DFT results

## VIn₂F₆ (space group C2/m), ferromagnetically ordered
BEEF-vdW results
highest spin magnetic moment among all atomic sites: 1.047 Bohr magnetons

## Zr3Ga3Al2 (space group Pmmm), +0.75% biaxial strain in the (100) plane
HSE06 results
density of states N(E) averaged over approximately EF ± 0.2 eV: 0.389 states/eV per atom
strain energy per atom: 1.025 meV/atom
mean biaxial stress (tension positive): 1.015 GPa

## In₄Al₈Fe₉ (space group P1)
WC results
density of states N(E) averaged over approximately EF ± 0.4 eV: 0.624 states/eV per atom
spin polarization P close to the Fermi level: -35.48 %
highest spin magnetic moment among all atomic sites: 2.060 Bohr magnetons

## delta-tungsten mononitride, ε_[0001] = +1.5%, uniaxial
LDA results
density of states N(E) averaged over approximately EF ± 0.2 eV: 0.499 states/eV per atom
mean magnitude of the group velocity on the Fermi surface: 7.333 10⁵ m/s
strain energy per atom: 3.544 meV/atom
axial stress under uniaxial loading (tensile positive): 8.006 GPa

## Cd₃PbSSe₃ (space group P3m1)
GGA-PBEsol results
atomic volume: 29.5 Å³ per atom

## BaLaZnNbO6 (space group P1)
BEEF-vdW results
remark: doubtful: it includes the strain energy of another functional's geometry
ΔHf: -2.79 eV per atom

## IrNi2Si4 (space group R-3m)
MACE-MPA-0 (machine-learned potential) results
ΔHf: -0.43 eV per atom

## ZnZrF₆ (zinc hexafluorozirconate) (space group R3̄)
HSE06 results
ΔHf: -3.42 eV per atom

## InAlGaPdIr₂Ta₃ (space group Pm), ε_[001] = -1.5%, uniaxial
GGA-PBEsol results
atomic volume: 15.9 Å³ per atom

## ZrHfSe₂Te₂ (space group P3̄m1), ε_biax = +1% in the (0001) plane
vdW-DF-cx results
calculated Eg: 0.00 eV

## SnAlRu₃Y (space group P6₃/mmc), ε_biax = +1.2% in the (0001) plane
r2SCAN+D3(BJ)-ATM results
atomic volume: 18.3 Å³ per atom

## NaBaP (space group F-43m)
WC results
calculated Eg: 1.07 eV

## InFe₂Nb₂ (space group P4/mbm)
AM05 results
remark: doubtful: it includes the strain energy of another functional's geometry
ΔHf: -0.02 eV per atom

## RhPS (space group Pmn21)
r²SCAN results
bulk modulus B: 168 GPa

## TaCs₂Br₆ (space group Fm3̄m)
LDA results
atomic volume: 30.3 Å³ per atom

## Co₅Mn₄ (space group I4/mmm)
r²SCAN results
density of states N(E) averaged over approximately EF ± 0.2 eV: 0.433 states/eV per atom
spin polarization P close to the Fermi level: -22.63 %
modulus of rigidity (Hill average): 94.76 GPa
Hill Young's modulus EH: 234.0 GPa
C11: 217.5 GPa
C12: 109.8 GPa

## NbNiSi (space group P4/nmm)
SevenNet-0 (machine-learned potential) results
ΔHf: -0.73 eV per atom

## Pt5Ag4 (space group I4/mmm)
LDA results
calculated Eg: 0.00 eV

## Ni₂B (dinickel boride) (space group P6₃/mmc)
GGA-PBEsol results
C33: 399.1 GPa
C44: 88.40 GPa
polycrystalline Poisson's ratio ν (Hill average): 0.369
longitudinal acoustic velocity (polycrystalline average): 6.318 km s⁻¹
polycrystalline shear wave velocity: 2.879 km s⁻¹
Debye characteristic temperature from elastic data: 465.1 K

## orthorhombic magnesium silicon nitride (space group Pna2₁)
r²SCAN results
hole effective mass mh* harmonically averaged over directions: 1.405 mₑ

## Al₄PtRu₂ (space group R3̄m)
r²SCAN results
ΔHf: -0.70 eV per atom

## La2Cu2O5 (space group Pbam)
r²SCAN results
ΔHf: -2.43 eV per atom

## In₆AuCuPd₈ (space group I4/mmm)
r²SCAN results
lattice parameter a: 4.631 Å
cell parameter along the c axis: 25.13 Å
D_calc: 11.10 g/cm³
mean NN distance: 2.784 Å

## SrIn₂O₄ (strontium indate) (space group I4/mmm)
TASK results
electron band mass: 0.31 mₑ

## C₈H₈N₂O₂ (space group C2/c), external pressure of 3 GPa
HSE06+D3(BJ) results
calculated Eg: 3.37 eV

## NbZn2Ge (space group P4/mmm)
MS-B86bl results
calculated Eg: 0.00 eV

## V₂Nb₂Si₃ (space group C2/m)
HSE06 results
bulk modulus B: 194 GPa

## CuIn4AlO8 (space group F-43m)
MACE-MPA-0 (machine-learned potential) results
atomic volume: 12.9 Å³ per atom

## VZn3 (space group P63/mmc), on the lattice of VAu3
r²SCAN results
net magnetization: 0.00 μB/atom

## Sr2MgRhO6 (space group R-3)
GGA-PBEsol results
atomic volume: 12.0 Å³ per atom

## Sr3Ag2Zn2As4 (space group P-3m1), on the lattice of Sr3Ag2Zn2P4
optPBE-vdW results
calculated Eg: 0.00 eV

## Ag₅Se₂Cl (space group C2/m), ε_biax = +1.6% in the (001) plane
r2SCAN0 results
calculated minimum direct energy gap: 3.163 eV